Computed values

When Si: silicon with 1 F and 1 Sn added, and 3 Si removed, in charge state −1, structure 1486ff is calculated with PBEsol, the energy relative to the starting structure is -1.23 eV.